Simulation summary

Q: What does hybrid DFT (HSE06) give for Gd2NF3 (Ibam)?
A: The computed bandgap energy is 4.05 eV.

Task: estimate the r2SCAN+rVV10 result for monoclinic Tl4Os3TaO12 (No. 5).
Answer: computed bandgap energy 0.00 eV